Simulation summary

Crystal	System	Method	Remark	Net s spin on the atom (in its PAW sphere) [electrons]	Net p spin on the atom (in its PAW sphere) [electrons]
low-density a-InGaZnO4 model with ρ = 4.75 g·cm⁻³	O atom (neighbours Ga at 1.87 Å (which has 3 O), Zn at 1.93 Å (4 O), In at 2.19 Å (5 O), In at 2.63 Å (4 O); 2.85 Å from the defect) at an O vacancy (charge +1; the missing O was bonded to 2 In and 1 Ga; nearest metals Ga at 1.8 Å, In at 2.1 Å, Zn at 3.3 Å, In at 3.5 Å and In at 3.7 Å)	HSE06 on r2SCAN geometries	a learned potential made the glass; this form is never the stable one in HSE06	0.011	0.087